DFT results

We ran r²SCAN+rVV10 on wurtzite Al₀.₆₇Sc₀.₃₃N co-doped with Hf on 8.33% of cation sites and C on 8.33% of anion sites (no applied stress, one SQS realization with cell contents Al₂₈Sc₁₆Hf₄C₄N₄₄) and found that its crystallographic density is 4.151 g cm⁻³, its effective polar phonon frequency (⊥ c) is 600 cm⁻¹ and its effective polar optical phonon frequency parallel to the c axis is 438 cm⁻¹.